Calculated properties

1. Zr2VMo5N3 (P4/mmm): DFT (r2SCAN) magnetic moment 0.00 μB/atom
2. CMg2N2O (P-3m1): r2SCAN+rVV10 magnetic moment 0.00 μB/atom
3. BaCsFe3O6 (P21): r2SCAN+U magnetic moment 0.00 μB/atom
4. LaSSb (P4/nmm): rev-vdW-DF2 magnetic moment 0.00 μB/atom
5. Ga2H4KMnNa2O10 (P1): DFT (r2SCAN) magnetic moment 0.00 μB/atom
6. Zn3ZrS5 (P31m): r2SCAN+rVV10 magnetic moment 0.00 μB/atom
7. Cu2O3Zn2 (Cmc21): DFT (r2SCAN) magnetic moment 0.00 μB/atom
8. AuFe3Pd4 (P4/mmm): DFT (r2SCAN) magnetic moment 1.39 μB/atom
9. Ni4O8Zn (R-3m): r2SCAN+U magnetic moment 0.00 μB/atom
10. Sr3PbSe4 (Cmcm): r2SCAN+rVV10 magnetic moment 0.00 μB/atom
11. Ba3IrMn2O9 (R-3m): r2SCAN+U magnetic moment 0.00 μB/atom
12. AlFe3Li4Mn8O16 (P-4m2): hybrid DFT (HSE06) magnetic moment 0.16 μB/atom
13. Tl2In2Se3 (P-62m): HSE06+D3 magnetic moment 0.00 μB/atom
14. SiTi2Zr (P4/mmm): DFT (r2SCAN) (remark: the magnetic order is undecided) magnetic moment 0.05 μB/atom
15. HLi2O4Ta (I-4): DFT (r2SCAN) magnetic moment 0.00 μB/atom
16. SnGe2Sb (Imma): r2SCAN+rVV10 magnetic moment 0.00 μB/atom
17. FeS6Sc2Ta (P21/m): r2SCAN+rVV10 magnetic moment 0.00 μB/atom
18. Au2F6O2 (P-1): r2SCAN+rVV10 magnetic moment 0.00 μB/atom
19. HfTi7MnB18 (P6mm): DFT (r2SCAN) (remark: the magnetic order is undecided) magnetic moment 0.10 μB/atom
20. LaO5RuSi (P212121): DFT (r2SCAN) (remark: the magnetic order is undecided) magnetic moment 0.12 μB/atom
21. FeSi (P21/c): DFT (r2SCAN) magnetic moment 0.00 μB/atom [experiment: FeSi (phase not stated): saturation moment per atom 0.1 μB (5 K, disordered alloy, per Fe atom, magnetisation measurements)]
22. Mg2ScSi2 (P-3m1): DFT (r2SCAN) magnetic moment 0.00 μB/atom
23. Tl2O(O2) (C2/m): DFT (r2SCAN) magnetic moment 0.00 μB/atom
24. InVTe3 (R-3m): HSE06+D3 magnetic moment 0.00 μB/atom
25. BiCsTe2 (R-3m): r2SCAN+rVV10 magnetic moment 0.00 μB/atom
26. GeO7W2 (P-1): r2SCAN+U+rVV10 magnetic moment 0.10 μB/atom
27. half-Heusler BeLiN: DFT (r2SCAN) magnetic moment 0.00 μB/atom
28. Mg5CrAs4 (P-3m1): r2SCAN+rVV10 magnetic moment 0.03 μB/atom
29. Zr3BN5 (P-62m): DFT (r2SCAN) magnetic moment 0.00 μB/atom
30. S4SiTe (I4/mcm): r2SCAN+rVV10 magnetic moment 0.00 μB/atom
31. MgO2V (Fd-3m): DFT (r2SCAN) magnetic moment 0.00 μB/atom
32. Hf3In4O12 (R3): DFT (r2SCAN) magnetic moment 0.00 μB/atom